Computed values

r2SCAN+SOC predicts that a (100) slab of Pt2Ca2Ge [No. 43] (9.7-Å-thick slab) has a work function of 3.52 eV. DFT-LDA predicts that a (11-20) slab of Cu2CaSi [No. 166] (6.1-Å-thick slab) has a work function of 4.29 eV. GGA-PBEsol predicts that the (11-20) surface of Ca2Mg2Cu [R-3m] (7.8 Å film) has a work function of 3.35 eV. PBEsol+SOC predicts that a (010)-cut slab of Zn3ZrSc (around 13 Å in thickness, indices relative to the ordered structure's axes, outermost Sc exchanged for Lu) has a work function of 2.93 eV. SOGGA predicts that a (11-20) slab of ZnCu2PdY4 [No. 166] (12.2-Å-thick slab) has a work function of 3.28 eV. vdW-DF3-opt2 gives a (11-20) slab of Ir2HfSc2 [No. 164] (8.9-Å-thick slab) a work function of 4.04 eV. HSE predicts that a two-dimensional structure of NiPdTaTe3 has a work function of 4.81 eV. HISS predicts that a (100) slab of Al5Ni3Ru2 [No. 65] (4.1-Å-thick slab) has a work function of 4.74 eV. DFT-LDA predicts that a (110) slab of Cu8As [No. 139] (10.8-Å-thick slab) has a work function of 4.78 eV. rMS-RPBEl predicts that a (111) slab of Al2Ir6B [No. 225] (9.1-Å-thick slab) has a work function of 5.34 eV. r2SCAN+rVV10 predicts that the (11-20) surface of SrNiSi2 [R3m] (5.8 Å film) has a work function of 3.38 eV. r2SCAN+rVV10 gives a (010) slab of Zn5NiSc6 [No. 65] (20.8-Å-thick slab) a work function of 3.95 eV. vdW-DF-cx predicts that a (110) slab of ZnBa [No. 221] (16.9-Å-thick slab) has a work function of 0.99 eV. MS-B86bl predicts that the (110) surface of Nb2CN [Cmc21] (8.2 Å film) has a work function of 2.64 eV. r²SCAN predicts that the (100) surface of TiB [Cmcm] (9.8 Å film) has a work function of 3.89 eV. HSE predicts that a (110) slab of Ni2Nb [No. 63] (7.7-Å-thick slab) has a work function of 3.52 eV. WC gives a (11-20) slab of Al2CuRu3 [No. 164] (4.2-Å-thick slab) a work function of 4.56 eV. SG4 predicts that a (110) slab of Cu4Mo [No. 139] (3.6-Å-thick slab) has a work function of 4.48 eV. r²SCAN gives a (10-10) slab of Co5Ir [No. 189] (15.1-Å-thick slab) a work function of 4.43 eV. HSE predicts that a (110) slab of IrBa2O6 [No. 225] (8.6-Å-thick slab) has a work function of 5.44 eV. MS-PBEl predicts that a (100) slab of BiNi [No. 63] (3.7-Å-thick slab) has a work function of 4.23 eV. GGA-PBEsol predicts that a (110) slab of Ni2PdPtFe2 [No. 123] (5.6-Å-thick slab) has a work function of 4.98 eV. HLE17 gives a (110) slab of RuOsP4 [No. 10] (10.1-Å-thick slab) a work function of 5.85 eV. GGA-PBEsol predicts that a (010) slab of IrMg2Ca [No. 63] (10.2-Å-thick slab) has a work function of 2.64 eV. PBEsol+SOC gives a (001) slab of NpS [No. 225] (5.4-Å-thick slab) a work function of 3.00 eV. r²SCAN gives a (100) slab of Sc5CN4 [No. 87] (10.7-Å-thick slab) a work function of 3.77 eV. HSE predicts that a (10-10) slab of Cu3Ni3Ti2 [No. 155] (3.9-Å-thick slab) has a work function of 3.92 eV. r2SCAN+rVV10 predicts that the (111) surface of USi3 [Pm-3m] (11.5 Å film) has a work function of 3.85 eV. DFT-LDA gives a (100) slab of Co2MgB2 [No. 139] (6.9-Å-thick slab) a work function of 4.70 eV. GGA-PBEsol predicts that a (001) slab of WRh2O6 [No. 136] (4.5-Å-thick slab) has a work function of 4.98 eV. HSE predicts that a (110)-cut slab of Pt2YCa (around 10 Å in thickness, indices relative to the ordered structure's axes, outermost Ca exchanged for Ba) has a work function of 2.52 eV. r²SCAN predicts that a (100)-cut slab of Au2Zr (thickness ~7 Å, Cu replacing the outermost Au atoms) (remark: doubtful) has a work function of 3.73 eV.